DFT results

- Au1 Ga3 Y3 (C2/m): r2SCAN meta-GGA elastic constant C44 63.2 GPa, elastic constant C55 48.9 GPa, elastic constant C66 49.9 GPa, elastic constant C15 -0.3 GPa, elastic constant C25 8.2 GPa, elastic constant C35 4.7 GPa
- La4 Ni1 Pt2 (C2/m): r2SCAN meta-GGA elastic constant C44 13.2 GPa, elastic constant C55 13.2 GPa, elastic constant C66 16.0 GPa, elastic constant C15 3.5 GPa, elastic constant C25 -3.7 GPa, elastic constant C35 2.1 GPa
- Au1 Co3 Sc4 (P4/mmm): r2SCAN meta-GGA elastic constant C11 182 GPa, elastic constant C12 54.4 GPa, elastic constant C13 72.6 GPa, elastic constant C33 175 GPa, elastic constant C44 56.7 GPa, elastic constant C66 59.5 GPa
- H2 Mn2 O6 S1 (C2/c): r²SCAN+U elastic constant C46 3.5 GPa
- Cu2 La3 Si4 (C2/m): r2SCAN meta-GGA elastic constant C44 69.2 GPa, elastic constant C55 58.4 GPa, elastic constant C66 67.0 GPa, elastic constant C15 -13.3 GPa, elastic constant C25 4.5 GPa, elastic constant C35 -13.8 GPa
- Co6 Ga5 Zn1 (Cmmm): r2SCAN meta-GGA elastic constant C44 126 GPa, elastic constant C55 127 GPa, elastic constant C66 77.8 GPa
- Ge2 Ta1 (I4/mmm): r2SCAN meta-GGA elastic constant C11 267 GPa, elastic constant C12 124 GPa, elastic constant C13 81.3 GPa, elastic constant C33 357 GPa, elastic constant C44 165 GPa, elastic constant C66 178 GPa
- Ag1 O24 P6 Ti4 (P-1): r2SCAN meta-GGA elastic constant C24 -7.5 GPa, elastic constant C25 -5.2 GPa, elastic constant C26 -4.1 GPa, elastic constant C34 0.2 GPa, elastic constant C35 -0.4 GPa, elastic constant C36 -3.2 GPa
- RhPdPt (P3m1): r2SCAN meta-GGA elastic constant C11 348 GPa, elastic constant C12 142 GPa, elastic constant C13 126 GPa, elastic constant C33 354 GPa, elastic constant C44 72.7 GPa, elastic constant C14 -27.3 GPa
- Br2 Cl2 Pt1 Tl2 (Pmm2): r²SCAN+rVV10 elastic constant C11 28.2 GPa, elastic constant C12 14.7 GPa, elastic constant C13 14.8 GPa, elastic constant C22 35.3 GPa, elastic constant C23 8.1 GPa, elastic constant C33 34.1 GPa
- Al1 B6 Ba7 O18 (R-3): r2SCAN meta-GGA elastic constant C11 98.2 GPa, elastic constant C12 40.2 GPa, elastic constant C13 57.2 GPa, elastic constant C33 131 GPa, elastic constant C44 25.3 GPa, elastic constant C14 -0.3 GPa
- Mo6 Nb2 Ti1 (P-1): r2SCAN meta-GGA elastic constant C24 1.7 GPa, elastic constant C25 -19.1 GPa, elastic constant C26 13.0 GPa, elastic constant C34 0.3 GPa, elastic constant C35 20.9 GPa, elastic constant C36 -12.5 GPa